First-principles data

formula & symmetry & case & functional & remark & ω$_{max}$(Γ) [cm^-1] \\
\hline
Sn$_6$Ru$_5$Co & C2/m & - & SevenNet-l3i5 (machine-learned potential) & without LO-TO splitting & 234 \\
Ga$_2$CuPSe$_2$ & I$\bar{4}$m2 & - & PET-MAD-S 1.6 (machine-learned potential) & without LO-TO splitting & 354 \\
C11H15CuCl2N2O2 & P1 & at 2 GPa & PET-MAD-S 1.6+D3(BJ) (machine-learned potential) & without LO-TO splitting & 3481 \\
TcRb$_2$CsO$_4$ & I$\bar{4}$ & - & PET-OMat-S (machine-learned potential) & without LO-TO splitting & 777 \\
AgSc$_2$CSn & P4/mmm & - & DFT-PBEsol & without LO-TO splitting & 545 \\
Ca8Rh & Fm-3m & - & DFT-HSE06 & without LO-TO splitting & 207 \\
TaZrSr$_2$O$_6$ & I4/m & - & DFT-PBEsol & without LO-TO splitting & 777 \\
WYP$_3$ & Cmcm & - & SevenNet-l3i5 (machine-learned potential) & doubtful: it relaxed to a cell whose proportions differ from the given one's by over 8%; without LO-TO splitting & 578 \\
Al$_5$N$_4$As & R$\bar{3}$m & - & DFT-PBEsol & without LO-TO splitting & 802 \\
AlGaInSb$_3$ & Cm & +3% strain along the [001] axis, no transverse cell relaxation & DFT-PBEsol & without LO-TO splitting & 295 \\
GaBa$_2$O$_4$ & I4/mmm & - & SevenNet-l3i5 (machine-learned potential) & without LO-TO splitting & 443 \\
Ti3Co5Al2 & P4/mmm & - & DFT-PBEsol & without LO-TO splitting & 383 \\